Computed values

| compound | system | method | remark | pseudocubic short-axis length [Å] | length of the middle pseudocubic axis [Å] | long-axis lattice parameter of the pseudocubic cell [Å] |
|---|---|---|---|---|---|---|
| Hf₀.₅Zr₀.₅O₂ + 6.25 at.% Be (cation basis), orthorhombic Pbca, antipolar, with 3.12% of O sites empty to balance the dopant charge | 0 GPa, Hf₁₅Zr₁₅Be₂O₆₂ quasirandom supercell, single configuration | LDA | not checked against measurements | 4.983 | 5.035 | 5.159 |
| polar orthorhombic (Pca21) Hf₀.₅Zr₀.₅O₂ with Ce on 6.25% of the cation sites | +2% biaxial strain relative to the polar phase's (001) plane, lowest-energy orientation for this phase, one Hf₁₅Zr₁₅Ce₂O₆₄ SQS cell | LDA | not checked against measurements | 4.956 | 5.125 | 5.319 |
| orthorhombic antipolar HfO₂ (space group No. 61, Pbca) containing lanthanum on 6.25% and niobium on 6.25% of its cation sites | 0 GPa, Hf₂₈La₂Nb₂O₆₄ quasirandom supercell, single configuration | r²SCAN | not checked against measurements | 5.046 | 5.099 | 5.250 |
| t-phase HfO₂ (P42/nmc) with 6.25% Y (cation-site basis) and 1.56% compensating O vacancies (O-site basis) | -1% biaxial strain relative to the polar phase's (001) plane, lowest-energy orientation for this phase, one Hf₃₀Y₂O₆₃ SQS cell | LDA | not checked against measurements | 4.943 | 5.039 | 5.142 |
| P42/nmc Hf₀.₅Zr₀.₅O₂ containing 6.25 cation% Ge and non-compensating O vacancies on 1.56% of the O sublattice | 0 GPa, Hf₁₅Zr₁₅Ge₂O₆₃ quasirandom supercell, single configuration | GGA-PBEsol | not checked against measurements; the tetragonal cell is distorted, and is tetragonal only on average | 5.057 | 5.058 | 5.178 |
| Pca2₁ Hf₀.₅Zr₀.₅O₂ with 6.25% Al on cation sites, compensated by vacancies on 1.56% of O sites | 0% biaxial strain relative to the polar phase's (111) plane, lowest-energy orientation for this phase, one Hf₁₅Zr₁₅Al₂O₆₃ SQS cell | r2SCAN+rVV10 | not checked against measurements | 5.022 | 5.043 | 5.244 |
| ZrO₂, tetragonal, S.G. P42/nmc | εxx = εyy = 0% referred to the polar phase's (001) plane, this phase's own lowest-energy orientation | r2SCAN+rVV10 | not checked against measurements | 5.061 | 5.078 | 5.271 |
| monoclinic (P21/c) Hf0.5Zr0.5O2 with Zn on 3.12% of the cation sites and compensating vacancies on 1.56% of the O sites | stress-free, one quasi-random Zr16Hf15ZnO63 cell | LDA | not checked against measurements | 5.072 | 5.151 | 5.233 |
| HfO₂ in the centrosymmetric orthorhombic Pbcn structure with lanthanum substituting for 12.5% of the cations and fluorine for 6.25% of the anions | 0 GPa, Hf₂₈La₄O₆₀F₄ quasirandom supercell, single configuration | r2SCAN+rVV10 | not checked against measurements | 5.007 | 5.256 | 5.699 |
| tetragonal (P42/nmc) ZrO₂ co-doped with 3.12 at.% Mg and 3.12 at.% Mo (cation basis) | 0 GPa, Zr₃₀MgMoO₆₄ quasirandom supercell, single configuration | r2SCAN+rVV10 | not checked against measurements | 5.080 | 5.082 | 5.198 |
| antipolar orthorhombic (Pbca) ZrO2 with La on 6.25% of the cation sites and compensating vacancies on 1.56% of the O sites, with the dopants filling adjacent cation planes in turn, normal to the polar phase's c axis | Zr₃₀La₂O₆₃ supercell, zero stress | GGA-PBEsol | not checked against measurements | 5.057 | 5.108 | 5.267 |
| antipolar orthorhombic (Pbca) Hf0.5Zr0.5O2 with Ti on 6.25% of the cation sites | clamped to the polar phase's (111) plane at +3% biaxial strain, in its own lowest orientation, one quasi-random Hf15Zr15Ti2O64 cell | r²SCAN | not checked against measurements | 5.081 | 5.127 | 5.308 |